gas-phase ion-pair formation e⁻ + ZnMeEt → ZnMe⁻ + C2H5⁺ + e⁻ by B2GP-PLYP-D3(BJ)//ωB97X-D3(BJ) (remark: not checked against measurements) → thermochemical threshold energy at 0 K 10.14 eV